| Formula | Symmetry | Case | Method | Result |
|---|---|---|---|---|
| (001)-oriented monoclinic CoIrSi2 surface | P21 | thickness t = 13.7 Å | PBEsol | work function 4.75 eV |
| MgCu2-type V2Zr | - | neutral zirconium monovacancy (v_Zr), supercell size: 24 atoms, chemical potential limit: V-rich | SevenNet-l3i5 (machine-learned potential) | ΔEf 3.15 eV |
| (11-20)-oriented hexagonal vanadium diboride surface | - | thickness t = 9.0 Å | PBE | surface energy σ 3.14 J/m² |
| beta-elemental tin | - | - | PBE | near-Fermi-level density of states (DOS, window half-width ≈ 0.2 eV) 0.502 states/eV per atom; average Fermi velocity 12.39 10⁵ m/s |